First-principles data

## monoclinic YBiMgSe4 (space group P2/m)
r2SCAN+rVV10 results
E_form: -1.3 eV/atom

## tetragonal Zn4BeS5 (space group I-4)
r2SCAN+rVV10 results
magnetic moment: 0.0 μ_B/atom